triclinic silver copper gold oxide Ag$_{3}$Cu$_{8}$AuO$_{6}$ [P$\bar{1}$] | derived from AMSET without the carriers' screening of phonons (r2SCAN's bands fitted to HSE06's, with spin-orbit coupling), and from the phonons' Boltzmann equation (r2SCAN+U) | peak figure of merit with electrons at 600 K for the lattice scaled from 300 K 0.55
beta-boric oxide(010) surface [Cmc2$_{1}$] | r2SCAN | ionization energy 8.27 eV
rhombohedral TlHf$_{2}$P$_{3}$O$_{12}$ [R$\bar{3}$c], temperature: 300 | Boltzmann equation in PET-MAD, on a structure that the potential relaxed and DFT didn't | share of the lattice thermal conductivity that is tunnelling between modes at 300 K by the Boltzmann equation in a learned potential 51.11 % | share of the heat-carrying phonons' scattering that is by four-phonon collisions at 300 K by the Boltzmann equation in a learned potential 24.3 % | free path beyond which half of the heat is carried at 300 K by the Boltzmann equation in a learned potential 1.6 nm | lattice thermal conductivity along a at 300 K by the Boltzmann equation in a learned potential 0.96 W/(m K) | lattice thermal conductivity along b at 300 K by the Boltzmann equation in a learned potential 0.96 W/(m K) | lattice thermal conductivity along c at 300 K by the Boltzmann equation in a learned potential 1.02 W/(m K)
trigonal intermetallic CaMg$_{2}$Bi$_{2}$ [P$\bar{3}$m1] | r2SCAN+rVV10 | shear modulus 27 GPa | Young's modulus 66 GPa
trigonal Pb$_{4}$CuSe$_{4}$Br [P3m1], wavelength: 248 | HSE06 | refractive index at 248 nm on HSE06's bands 1.42 | birefringence at 248 nm on HSE06's bands 0.056
PbDyBi3Si3O13 [P-3] | r2SCAN | energy of formation -2.40 eV/atom
monoclinic SbSe [P2$_{1}$/m], temperature: 600, bands: hse06, carriers: electrons, doping: 19 | strained cells' stresses (r2SCAN+rVV10) | longitudinal modulus, as AMSET was given it 45 GPa
rhombohedral intermetallic PbBi$_{3}$ [R3m], nonmagnetic calculation | r2SCAN+rVV10 | energy of formation 0.05 eV/atom
Cs6InSb3 [P21/m] | HSE06 | calculated least direct gap 1.31 eV | calculated band gap with spin-orbit coupling 1.19 eV
BaAgScTe3 [Pnma], temperature: 600, bands: hse06, carriers: electrons, doping: 19 | strained cells' stresses (r2SCAN) | longitudinal modulus, as AMSET was given it 62 GPa
rhombohedral neodymium chromium oxide NdCr$_{19}$O$_{48}$ [R3], temperature: 300 | r2SCAN+U (remark: without scattering by spins) | lattice thermal conductivity in its best direction at 300 K by the Boltzmann equation in r2SCAN+U 1.08 W/(m K) | mean lattice thermal conductivity with one isotope of each element at 300 K by the Boltzmann equation in r2SCAN+U 1.02 W/(m K) | lattice thermal conductivity along a at 300 K by the Boltzmann equation in r2SCAN+U 1.08 W/(m K) | lattice thermal conductivity along b at 300 K by the Boltzmann equation in r2SCAN+U 1.08 W/(m K) | lattice thermal conductivity along c at 300 K by the Boltzmann equation in r2SCAN+U 0.91 W/(m K)
Al4C3 [P-3m1] | G0W0 from r2SCAN | calculated least direct gap by G0W0 with spin-orbit coupling 2.42 eV | calculated excess of the least direct gap over the band gap by G0W0 with spin-orbit coupling 0.89 eV
orthorhombic SrCaMn$_{2}$Bi$_{2}$H$_{2}$ [Pmma] | HSE06 | calculated least direct gap 0.96 eV | density 6.19 g/cm³ | energy above competing phases -11 meV/atom
orthorhombic mercury niobium oxide HgNb$_{2}$O$_{6}$ [Pbcn] | r2SCAN | energy of formation -2.35 eV/atom
orthorhombic rubidium hafnium oxide Rb$_{2}$HfO$_{3}$ [Cmc2$_{1}$] | r2SCAN | shear modulus 11 GPa | Young's modulus 31 GPa
tetragonal nickel iron fluoride Ni$_{2}$FeF$_{6}$ [P4$_{2}$/mnm] | r2SCAN+U | largest atomic moment 3.47 μB | magnetisation 0.00 T | lead of parallel spins over the best other order -20 meV per magnetic atom
rhombohedral SrYAlTiO$_{6}$(02$\bar{2}$1) surface [R3] | r2SCAN | surface energy 1.27 J/m2
monoclinic niobium vanadium oxide NbVO$_{5}$ [Cc] | r2SCAN+U | electronic permittivity 4.75 | lowest optical vibration at Γ 67 cm⁻¹ | highest vibration at Γ, with the longitudinal shift 1012 cm⁻¹
Ac2MgIn [Fm-3m] | PBEsol | volume 33.0 Å³/atom
GaAlF6 [Imma] | HSE06 | lattice thermal conductivity in its best direction at 300 K by the Boltzmann equation in HSE06 9.31 W/(m K)
Fe2Pd [Cmcm] | r2SCAN | bulk modulus 173 GPa
triclinic cesium iridium telluride CsIr$_{3}$Te$_{8}$ [P$\bar{1}$], nonmagnetic calculation | r2SCAN | volume 32.2 Å³/atom
rhombohedral NiRu(BO$_{3}$)$_{2}$ [R$\bar{3}$] | r2SCAN+U | density 5.10 g/cm³ | energy above competing phases 33 meV/atom
InTe3 [Im-3m], (210) surface | r2SCAN+rVV10 | surface energy 0.33 J/m2
rhombohedral thallium indium selenide (TlInSe$_{2}$) [R3m], temperature: 300, bands: hse06, carriers: electrons, doping: 19 | strained cells' levels (r2SCAN, without spin-orbit coupling) | electrons' deformation potential 0.7 eV
rhombohedral BaZnSnWO$_{6}$ [R3m] | r2SCAN | density 7.28 g/cm³ | cohesive energy 5.39 eV/atom
rhombohedral NiGe(BO$_{3}$)$_{2}$ [R$\bar{3}$] | r2SCAN+DMFT at 600 K with no U on the anions | photon energy at which an insulator's absorption reaches 5 per μm by DMFT 5.1 eV | solar absorptance of a 200 nm film by DMFT 0.0 % | absorption coefficient at 633 nm by DMFT 0.0 per μm | reflectance at 633 nm by DMFT 10 % | gap of the paramagnet in DMFT's optics 4.4 eV
tetragonal bismuth cadmium oxide Bi$_{2}$CdO$_{4}$ [P4$_{2}$/mbc] | r2SCAN | density 7.63 g/cm³ | energy above competing phases 38 meV/atom | cohesive energy 3.65 eV/atom
V2WRe [Fm-3m], spin-orbit: if heavy | the bands' velocities (r2SCAN, with PBEsol's spin-orbit correction) | plasma energy in r2SCAN, with any correction for spin-orbit coupling 6.43 eV
monoclinic Cs$_{2}$RbCa$_{2}$Mo$_{2}$O$_{8}$(AsO$_{4}$) [C2/c], temperature: 300 | Boltzmann equation in the hybrid HSE06 | mean lattice thermal conductivity in HSE06 at 300 K 0.72 W/(m K) | lattice thermal conductivity in its worst direction at 300 K by the Boltzmann equation in HSE06 0.58 W/(m K) | ratio of the best direction's lattice thermal conductivity to the worst's at 300 K by the Boltzmann equation in HSE06 1.52 | mean width of the phonons, as a share of their frequency, at 300 K by the Boltzmann equation in HSE06 5.56 % | share of the lattice thermal conductivity that is tunnelling between modes at 300 K by the Boltzmann equation in HSE06 48.64 %
monoclinic iron oxide Fe$_{5}$O$_{6}$ [P2$_{1}$/c] | r2SCAN+U with independent particles and r2SCAN+U's gap, at long wavelengths | long-wave birefringence by independent particles 0.287 | long-wave refractive index by independent particles 2.52
VS2 [I-42d] | time-dependent LDA | main peak of electron energy loss by TDDFT 20.3 eV